DFT results

At the r2SCAN level, Fe2Pd4CuAg (space group P4/mmm) (1 + 1 superlattice) shows a density of states within about 0.4 eV of the Fermi energy of 0.569 states/eV per atom, a spin polarization ratio near the Fermi energy of -57.03 % and a largest single-site spin moment (m_max) of 3.445 μ_B. At the HSE03 level, Sr2Ag4ZnGe3 (space group P-4m2) shows a density of states within about 0.4 eV of the Fermi energy of 0.398 states/eV per atom. According to BEEF-vdW, TiNbAl2 (space group P4/mmm) (superlattice with 1/1 periodicity) has a density of states within about 0.4 eV of the Fermi energy of 0.717 states/eV per atom, a G_VRH of 66.74 GPa, a Young's modulus E in the Hill approximation of 171.1 GPa, an elastic stiffness constant C11 of 255.3 GPa, an elastic stiffness constant C12 of 49.88 GPa and an elastic stiffness constant C13 of 93.32 GPa. At the BEEF-vdW level, Zr8MnNi (space group C2/m) (superlattice with 2/2 periodicity) shows a density of states within about 0.4 eV of the Fermi energy of 1.178 states/eV per atom. At the r2SCAN level, MoCo2Ga (space group I4/mmm) shows a density of states within about 0.4 eV of the Fermi energy of 0.672 states/eV per atom, a spin polarization ratio near the Fermi energy of 33.48 % and a largest single-site spin moment (m_max) of 0.496 μ_B. At the r2SCAN level, Sc4InGaS2 (space group P-3m1) (superlattice with 2/2 periodicity) shows a density of states within about 0.4 eV of the Fermi energy of 0.511 states/eV per atom. According to PBEsol, Ta2Si3 (space group C2/m) has a density of states within about 0.4 eV of the Fermi energy of 0.314 states/eV per atom. According to LDA, Hf2Ni8AgHg (space group P-4m2) (superlattice with 1/1 periodicity) has a density of states within about 0.4 eV of the Fermi energy of 0.719 states/eV per atom. At the PBEsol level, LaSmMn2Ga2 (space group P4mm) (1 + 1 superlattice) shows a density of states within about 0.4 eV of the Fermi energy of 2.176 states/eV per atom, a spin polarization ratio near the Fermi energy of 48.10 % and a largest single-site spin moment (m_max) of 5.438 μ_B. At the MS-B86bl level, HfVRuNi (space group P4mm) shows a density of states within about 0.4 eV of the Fermi energy of 0.978 states/eV per atom. According to PBEsol, CaCoSi (space group P4/nmm) has a density of states within about 0.4 eV of the Fermi energy of 0.634 states/eV per atom. According to PBEsol, Ru2Si (space group Pnma) has a density of states within about 0.4 eV of the Fermi energy of 0.787 states/eV per atom. At the LDA level, 1T-VTe2 (space group P-3m1) shows a density of states within about 0.4 eV of the Fermi energy of 0.955 states/eV per atom, a spin polarization ratio near the Fermi energy of 28.50 % and a largest single-site spin moment (m_max) of 0.804 μ_B. At the HSE06 level, Mo2FeCoIr4 (space group Pmmm) (superlattice with 2/2 periodicity) shows a density of states within about 0.4 eV of the Fermi energy of 0.584 states/eV per atom. At the HSE06 level, NiPtGe4 (space group P21212) (superlattice with 2/2 periodicity) shows a density of states within about 0.4 eV of the Fermi energy of 0.282 states/eV per atom. According to rev-vdW-DF2, silver tetrafluoroaurate (space group Pmmm) (superlattice with 1/1 periodicity) has a density of states within about 0.4 eV of the Fermi energy of 0.488 states/eV per atom. According to SCAN, SrSb2 (space group P21/m) has a density of states within about 0.4 eV of the Fermi energy of 0.237 states/eV per atom. At the PBEsol level, rutile-type ruthenium oxide shows a density of states within about 0.4 eV of the Fermi energy of 0.686 states/eV per atom, a G_VRH of 97.10 GPa, a Young's modulus E in the Hill approximation of 261.6 GPa, an elastic stiffness constant C11 of 314.4 GPa, an elastic stiffness constant C12 of 270.9 GPa and an elastic stiffness constant C13 of 217.6 GPa. At the HSE06 level, Ta (space group Im-3m) shows a density of states within about 0.4 eV of the Fermi energy of 1.080 states/eV per atom. According to HSE06, FeCo4ZnGa2 (space group P4/mmm) has a density of states within about 0.4 eV of the Fermi energy of 0.440 states/eV per atom, a spin polarization ratio near the Fermi energy of -40.85 % and a largest single-site spin moment (m_max) of 3.183 μ_B. At the r2SCAN level, Nb2Se3 (space group P21/m) shows a density of states within about 0.4 eV of the Fermi energy of 0.456 states/eV per atom. At the PBEsol level, Hf2TiN (space group Cmmm) shows a density of states within about 0.4 eV of the Fermi energy of 0.609 states/eV per atom. At the MS2 level, Ir4GaSn2Pb (space group P-6m2) (superlattice with 1/1 periodicity) shows a density of states within about 0.4 eV of the Fermi energy of 0.471 states/eV per atom. According to HISS, Mn2Cu5Ni5 (space group Pmc21) (superlattice with 2/2 periodicity) has a density of states within about 0.4 eV of the Fermi energy of 0.227 states/eV per atom, a spin polarization ratio near the Fermi energy of -2.37 % and a largest single-site spin moment (m_max) of 4.193 μ_B.